Calculated properties

TaGaOCl4 [C2, no. 5], sheet, 2-layer slab by HSE => calculated electronic band gap 2.7 eV
Nb2S [C2/m, no. 12] by GFN1-xTB (tight binding) => density of states within about 0.4 eV of the Fermi energy 1.597 states/eV per atom
Cd3SeTe2 [Cm, no. 8], neutral Cd-site vacancy (site 4 of 6), 36-atom cell, μi = μi(pure element) by GGA-PBEsol (remark: doubtful) => formation energy E_f 2.6 eV
YTaN2O [Pmc2_1, no. 26] by SevenNet-0 (machine-learned potential) => bulk modulus K 171 GPa
Rh4NiZn [C2/m, no. 12] by r²SCAN+rVV10 => density of states within about 0.2 eV of the Fermi energy 1.357 states/eV per atom
Nb8Fe [Fmmm], (010) surface, 14.5 Å film by r²SCAN => vacuum work function 3.9 eV
Ba4Sn2SiGe9 [Cm, no. 8] by HSE => density of states within about 0.4 eV of the Fermi energy 0.342 states/eV per atom
Cs2BeO2 [C2/m, no. 12], neutral Cs-site vacancy (5-fold site), 30-atom cell, μi = μi(pure element) by GGA-PBEsol => formation energy E_f 2.8 eV
Mo3Zn [Pm-3n, no. 223], substitutional Cd impurity at the Zn site, substitution level 1/8 by GGA-PBEsol => ΔE_sub 1.3 eV
Sn4GeTe5 [I4, no. 79], (110) surface, film thickness 13.9 Å by GGA-PBEsol => CBM depth below vacuum 3.7 eV
Al2B4N5As [Cm, no. 8], neutral N-site vacancy (site 1 of 5), 24-atom cell, μi = μi(pure element) by vdW-DF (remark: doubtful: it includes the strain energy of another functional's geometry) => formation energy E_f 3.9 eV
β-GaS, substitutional Sb impurity at the Ga site, substitution level 1/16 by rVV10 => calculated largest energy gap near the Fermi level 0.787 eV, calculated ε(lowest unoccupied) − ε(highest occupied) 0.787 eV [experiment: undoped GaS (P63/mmc): band gap = 2.5 eV]
CaMg2Cu4 [I4/mmm, no. 139], neutral Ca-on-Mg antisite defect, calculated in a cell of 28 atoms by TASK => density of states within about 0.4 eV of the Fermi energy 0.339 states/eV per atom
HfZr3Sb2P2 [P3m1, no. 156], substitutional S impurity at the P site (next to 3 Hf and 3 Zr), substitution level 1/8 by r²SCAN => ΔE_sub -0.1 eV
PbTe3 [P4/nmm, no. 129], substitutional P impurity at the Te site (next to 6 Te), substitution level 1/24 by r²SCAN => atomic volume change ΔΩ/Ω0 -0.687 %
In3GaP4 [R3m, no. 160], substitutional Se impurity at the P site (site 4 of 8), substitution level 1/24 by r²SCAN => lattice parameter a 4.113 Å, unit-cell edge length c 80.74 Å, avg. dopant–NN distance (4 neighbors) 2.712 Å, atomic volume change ΔΩ/Ω0 1.086 %
LaScAgGa, (110) film, ca. 13 Å thick, outermost gallium exchanged for indium by HSE => density of states within about 0.2 eV of the Fermi energy 0.550 states/eV per atom
TiMnCu4In2 [P4/mmm], Mo substituting for Ti, 1 in 4 by GGA-PBEsol => lattice parameter a 4.338 Å, unit-cell edge length c 6.125 Å, avg. dopant–NN distance (8 neighbors) 2.674 Å, atomic volume change ΔΩ/Ω0 -0.164 %
Lu3ScC2F4 [Cm, no. 8] by GGA-PBEsol => polycrystalline shear wave velocity 2.765 km/s, θD from the mean sound velocity 386.0 K
CdGa5Al5O16 [Cm, no. 8], neutral O-site vacancy (site 4 of 12), 27-atom cell, μi = μi(pure element) by MACE-MPA-0 (machine-learned potential) => formation energy E_f 5.9 eV
beta-Li3TaO4 [C2/c, no. 15], substitutional Ge impurity at the Ta site, substitution level 1/4 by optB88-vdW (remark: doubtful: it includes the strain energy of another functional's geometry) => ΔE_sub 7.1 eV
Hf2Ta3WSn2 [Pm, no. 6] by r²SCAN => calculated electronic band gap 0.0 eV
HfTiAsP [P-3m1, no. 164], substitutional Pb impurity at the As site, substitution level 1/8 by GGA-PBEsol => ΔE_sub 2.4 eV
InAlN2 [P3m1, no. 156], neutral Al-on-In antisite defect, 36-atom cell, μi = μi(pure element) by MS0 => formation energy E_f -3.6 eV
Nb2MoWSe8 [Pm, no. 6] by optB88-vdW => density of states within about 0.4 eV of the Fermi energy 0.416 states/eV per atom
zinc-blende InN, substitutional W impurity at the In site, substitution level 1/27 by AM05 (remark: doubtful) => net spin magnetization integrated over the cell 0.276 μ_B, maximum local spin moment 0.084 μ_B
TaPt2S2Se4 [Cm, no. 8] by r²SCAN+D3(BJ) => lattice parameter a 12.95 Å, lattice parameter b 3.582 Å, unit-cell edge length c 8.313 Å, calculated density 8.485 g/cc, mean nearest-neighbour distance 2.457 Å, β (conventional cell) 105.1 degrees
CuHfP2 [P4/nmm, no. 129], (101) surface, film thickness 9.9 Å by HSE => density of states within about 0.2 eV of the Fermi energy 0.330 states/eV per atom
HfZrCl8 [P2] by rev-vdW-DF2 => calculated electronic band gap 3.5 eV
La5P4S [I4/mmm, no. 139], (100) surface, film thickness 8.4 Å by r²SCAN-L (remark: doubtful) => density of states within about 0.2 eV of the Fermi energy 0.368 states/eV per atom
Ta10W [C2/m, no. 12], (001) surface, film thickness 18.5 Å by BEEF-vdW => density of states within about 0.2 eV of the Fermi energy 1.263 states/eV per atom
VRh [P4/mmm, no. 123], substitutional Mo impurity at the vanadium site, substitution level 1/16 by GGA-PBEsol => ΔE_sub 0.4 eV